N_O in a-InGaZnO<sub>4</sub>, at an O site originally bonded to Ga at 1.82 Å, Zn at 2.01 Å, In at 2.11 Å
functional: HISS
remark: a learned potential made the glass; not checked against measurements, and a related check on crystals missed; a single hole may be bound too weakly; one site in one model
transition level ε(0/1+) measured down from the CBM: 1.16 eV
transition level ε(1-/0) measured down from the CBM: 1.50 eV
transition level ε(0/1+) measured from the VBM: 2.09 eV
transition level ε(1-/0) measured from the VBM: 1.76 eV